## CdHg3S2Te2 in R3m, +2% uniaxial strain along [1-100]
r2SCAN meta-GGA results
mean transverse normal strain: -0.709 %

## TaFe4Hg in F-43m, cubic, in the TaFe4Zn lattice
HISS results
calculated bandgap energy: 0.0 eV

## InAl3N3As in Cm, monoclinic
HSE06 hybrid DFT results
density of states within about 0.2 eV of the Fermi energy: 0.116 states/eV per atom

## In2CoNiSn2 in R3m, rhombohedral
r2SCAN meta-GGA results
density of states within about 0.2 eV of the Fermi energy: 0.546 states/eV per atom

## Ba2YInAg2S2Se4 in C2/m, monoclinic, under uniaxial strain of +1.5% in the [100] direction
DFT (PBEsol) results
V/N: 25 Å3/atom

## BaCaBiBr in R-3m, rhombohedral
TPSSh results
calculated bandgap energy: 2.4 eV

## ZrMoSi2C4 in P3m1, P3m1 order with 30% unlike pairs
DFT (PBEsol) results
remark: doubtful: the average over energy may be far from the value at the Fermi level itself, and can even change the other way
density of states within about 0.4 eV of the Fermi energy: 0.356 states/eV per atom

## Hf4ZrSe8Te2 in P3m1, trigonal, at 6 GPa
r2SCAN+rVV10 results
density of states within about 0.4 eV of the Fermi energy: 0.169 states/eV per atom